Formula & Space group & Case & Functional & Result & experimental value \\
\hline
Sc$_{2}$GeO$_{5}$ & C2/c, No. 15 & temperature: 300 & Boltzmann equation in the hybrid HSE06 & lattice thermal conductivity along the least conductive direction at room temperature (BTE, HSE06) 9.17 W/(m K); highest-to-lowest directional ratio of lattice thermal conductivity κ$_{l}$ at room temperature obtained by solving the BTE with HSE06 1.17; average phonon broadening relative to mode frequency at room temperature from the BTE with the HSE06 hybrid functional 1.24 %; coherence fraction κ$_{C}$/κ$_{L}$ at room temperature (HSE06, BTE) 7.74 % & - \\
SiSe$_{2}$ (silicon(IV) selenide) & P2$_{1}$/c, No. 14 & - & HSE06 & calculated band gap 3.1 eV & SiSe2 (phase not stated): band gap 2.4 eV \\